First-principles data

When a ferroelectric o-phase (Pca21) Hf₀.₅Zr₀.₅O₂ (001) layer between two grounded Ti-terminated TiN (111) contacts (8 cation planes thick, ordered alloy, rock-salt TiN strained to fit the film, abrupt single-domain model, polarization counted from cubic fluorite, with Nb in place of all the outermost cations and 1/2 O added for each outermost cation at its top interface, polarized toward the top interface) is calculated with TASK on r²SCAN+rVV10 geometries (remark: not checked against measurements), the E⊥ in the film (normal to the film plane, negative if opposing P) is 2.3 MV/cm.